{"compound": "monoclinic Zn4O9As2", "space_group": "P21/c", "system": "oxygen interstitial", "method": "DFT-HSE06", "trap level Et − Ev (+/0) [eV]": 1.03, "trap depth Ec − Et (+/0) [eV]": 2.77, "trap level Et − Ev (0/2-) [eV]": 2.23, "trap depth Ec − Et (0/2-) [eV]": 1.57}
{"compound": "nitratine (NaNO3)", "system": "(0001) surface plane, terminated by half a plane of Na over NO3", "method": "DFT-r2SCAN", "γ_surf [J m-2]": 0.3}
{"compound": "tetragonal MgK2H4", "space_group": "I4/mmm", "system": "barium incorporated on the potassium sublattice, host decomposition products as atomic reservoirs", "method": "r²SCAN with HSE06 band edges", "formation energy at the VBM for charge state +1 [eV]": -2.74, "formation energy at the VBM for charge state 0 [eV]": 1.32, "formation energy at the VBM for charge state -1 [eV]": 5.91, "formation energy at the VBM for charge state -2 [eV]": 11.24}
{"compound": "rhombohedral Al7Ag2Sr3", "space_group": "R-3m", "system": "(01-12) surface plane, terminated by AgAl2 over Sr", "method": "DFT-r2SCAN", "outward relaxation of surface Ag atoms relative to the slab center [Å]": -0.17, "outward relaxation of surface Al atoms relative to the slab center [Å]": -0.20}